Computed values

crystal & symmetry & theory & remark & formation energy [eV per atom] \\
\hline
Pb$_3$SSe$_2$ & P2$_1$/m & TPSS & doubtful: it includes the strain energy of another functional's geometry & -0.57 \\
SrInClBr$_2$ & P2$_1$/m & r2SCAN+SOC & - & -1.93 \\
HfTeSe4 & P2/m & PET-OMAD-S+D3(BJ) (machine-learned potential) & - & -0.63 \\
YBi$_2$ScO$_6$ & P1 & WC & doubtful: it includes the strain energy of another functional's geometry & -2.46 \\
Si5Ge3C2 & Cm & PBEsol & - & 0.23 \\
CaCuAs & P$\bar{6}$m2 & PBEsol & - & -0.79 \\
Zr$_3$Ni$_4$Si$_2$Ge$_2$ & Cm & r2SCAN & - & -0.84 \\
zirconium tungstate & P$\bar{3}$m1 & rVV10 & - & -2.64 \\
BaBi$_2$O$_6$ & Fddd & MACE-MPA-0 (machine-learned potential) & - & -1.51 \\
NaBa$_3$N & P6$_3$/mmc & r2SCAN & doubtful & -0.41 \\
ThP2S6 & P42/m & r2SCAN & - & -1.03 \\
TiMn$_2$Sb & Fm$\bar{3}$m & BEEF-vdW & doubtful: it includes the strain energy of another functional's geometry & -0.20 \\